| formula | space group | functional | remark | result |
|---|---|---|---|---|
| TiSnSe (titanium tin selenide) | No. 129 | r2SCAN meta-GGA | - | bulk modulus K 93 GPa |
| MgMn2Fe2(PO4)4 | Pm | r2SCAN+U | - | Mn 3d orbital occupancy per atom 5.1; mean energy of the filled manganese 3d states measured from the Fermi level -3.56 eV; Fe 3d orbital occupancy per atom 5.8; mean energy of the filled iron 3d states measured from the Fermi level -6.07 eV; P 3p orbital occupancy per atom 1.0; mean energy of the filled phosphorus 3p states measured from the Fermi level -6.94 eV |
| Ca3Cr3(AsO4)4 | No. 14 | r2SCAN+U | - | Cr 3d orbital occupancy per atom 4.4; DOS-weighted average of E − E_VBM over occupied Cr 3d states -1.67 eV; As 4s orbital occupancy per atom 0.5; DOS-weighted average of E − E_VBM over occupied As 4s states -10.54 eV; As 4p orbital occupancy per atom 1.2; DOS-weighted average of E − E_VBM over occupied As 4p states -6.97 eV |
| Y-Ir compound Y6Ir5 | No. 71 | r2SCAN meta-GGA | - | avg. Bader vol. (Y) 15.0 Å³; avg. Bader vol. (Ir) 29.4 Å³ |
| CuNi6S8 | R-3 | r2SCAN meta-GGA | - | Ni local moment 0.32 μ_B |
| LaPdGa3Ge | I4mm | r2SCAN meta-GGA | metallic, and in good metals electrons carry most of the heat | Pugh ratio (K/G) 2.25; longitudinal sound velocity 4.18 km/s; transverse sound velocity 2.21 km/s; mean sound speed 2.47 km/s; Debye temp. 270 K; κph,min 0.65 W/(m·K) |
| Rb3LaAc2Te6 (rubidium lanthanum actinium telluride) | No. 12 | HSE06 hybrid DFT | - | theoretical VBM–CBM gap 2.4 eV |
| CuSiP2 | No. 122 | r2SCAN meta-GGA | - | luminous transmittance of a 10 nm thick film 81 %; hyperbolic window width 0.00 eV; mean interband ε″ (800–2500 nm) 12 |